Computed values

1. fluorinated rutile SnO2(110), with 4.7 terminal F and 4.7 bridging F per nm², band of the skeletal bend at Sn bonded to two F and four O (mixed with the symmetric Sn-F stretch of F bonded to two Sn; 2 modes per cell), 1.3 nm² cell: r²SCAN+rVV10 (remark: such values missed their lab check in r2SCAN+rVV10) harmonic vibrational frequency (intensity-weighted average) 458 1/cm
2. substitutional B on Si sites at the (011) twin boundary of C54-TiSi<sub>2</sub>, one solute atom per 1.13 nm², with a the shortest axis and c the longest: DFT (r2SCAN) (remark: not checked against measurements; the fracture surfaces are metastable) solute-induced change in the work of separation per solute atom in the Rice-Wang model, lowest-energy site on either fracture surface (negative = embrittling) -1.21 eV, change in work of separation per area, solute in the most favourable surface site on either side of the fracture -0.17 J/m², energy to transfer the solute from a substitutional site in bulk TiSi<sub>2</sub> to its most stable site on either fracture surface -1.79 eV
3. CH3NCH2CHN(CH2)CH3 adsorbed on Co/Si-terminated CoSi(100): rev-vdW-DF2 total net Bader charge summed over the adsorbate atoms -1.25 e, Δφ on adsorption at 1.17 nm² per adsorbate -1.18 eV, highest adsorbate normal-mode frequency (harmonic approximation) 3027 1/cm
4. a-InGaZnO (In:Ga:Zn = 4:2:3), Ga atom (bonded to 4 O; 3.61 Å from the defect) at interstitial H (charge -1; as H on metal; nearest metals Zn at 1.7 Å, In at 2.0 Å, Zn at 2.4 Å, Ga at 3.2 Å and In at 3.2 Å): LAK on r²SCAN geometries (remark: such values missed their lab check; a learned potential made the glass; usually not the lowest form at this charge) ⁷¹Ga NMR quadrupolar coupling parameter C_Q 15.8 MHz